DFT results

DFT-r2SCAN gives NaCuBrI (space group #156) a mass density of 3.938 g/cm3, a mean nearest-neighbour (NN) spacing of 2.596 angstrom, a lattice constant a of 4.389 angstrom, a c lattice constant of 7.413 angstrom and an average of the 4 shortest interatomic distances from the Na site of 2.840 angstrom.

DFT-r2SCAN gives Co4AsP3Se4 (space group #8) a mass density of 6.563 g/cm3, a mean nearest-neighbour (NN) spacing of 2.285 angstrom, a lattice constant a of 9.280 angstrom, a lattice parameter b of 6.997 angstrom, a c lattice constant of 7.255 angstrom and a β (conventional cell) of 129.4 deg.